DFT results

Crystal	Space group	System	Theory	Remark	Result
PtCaBa (100)	P4/nmm	7.1 Å film	r2SCAN	-	density of states within about 0.2 eV of the Fermi energy 0.329 states/eV per atom
Pt3Co (100)	I4/mmm	5.7 Å film	r2SCAN+rVV10	-	density of states within about 0.2 eV of the Fermi energy 0.997 states/eV per atom; maximum local spin moment 2.342 μB
CuZr4C2N	R-3m	-	PBEsol	-	density of states within about 0.2 eV of the Fermi energy 0.600 states/eV per atom; arithmetic mean of the Voigt and Reuss shear moduli 107.9 GPa; E_VRH 271.3 GPa; stiffness matrix element C11 363.5 GPa; stiffness matrix element C12 89.75 GPa; stiffness matrix element C13 133.6 GPa
AgMg3Ca2 (10-10)	P63/mmc	10.5 Å film	r2SCAN+D4	-	density of states within about 0.2 eV of the Fermi energy 0.702 states/eV per atom
IrCaP (100)	I41md	8.3 Å film	HSE06	-	density of states within about 0.2 eV of the Fermi energy 0.377 states/eV per atom
Ti5Ge (010)	Cmmm	12.7 Å film	HSE06	-	density of states within about 0.2 eV of the Fermi energy 0.846 states/eV per atom
SnPd3 (100)	I4/mmm	8.1 Å film	SOGGA	-	density of states within about 0.2 eV of the Fermi energy 0.517 states/eV per atom
Nb4InC2Bi	P-6m2	(11-20) surface, 8.1 Å film	PBEsol	-	density of states within about 0.2 eV of the Fermi energy 0.671 states/eV per atom
ZnZr2Mg2	I4/mmm	-	r2SCAN+D3(BJ)	-	density of states within about 0.2 eV of the Fermi energy 0.630 states/eV per atom
MoV2Nb8 (110)	C2/m	8.7 Å film	HSE03	-	density of states within about 0.2 eV of the Fermi energy 1.001 states/eV per atom
Au5Cu	-	(100) film, about 10 Å thick, with Li for the outermost Au	PBEsol	doubtful	density of states within about 0.2 eV of the Fermi energy 0.290 states/eV per atom
Mo2Ta5	-	thin (0001)-oriented layer, about 13 Å thick ({111} on the underlying cubic axes), with V for the outermost Ta	r2SCAN	-	density of states within about 0.2 eV of the Fermi energy 0.913 states/eV per atom; degree of spin polarisation around EF 18.93 %; maximum local spin moment 2.471 μB